According to DFT-r2SCAN, rhombohedral Ga2Se2Te (R3m) has a mean density of states in a window of roughly ±0.2 eV centred on E_F of 0.252 states/eV per atom.

According to MS-PBEl, tetragonal Pb5InAg (P4/mmm) has a mean density of states in a window of roughly ±0.2 eV centred on E_F of 0.503 states/eV per atom.